Q: What does r²SCAN+rVV10 give for MgTl<sub>2</sub>Br<sub>4</sub> in Cmmm?
A: The atomic volume is 37 Å³/atom.

Q: What does r²SCAN give for K2CuCrF6 in Fm-3m?
A: The magnetic moment per atom is 0.0 μB/atom.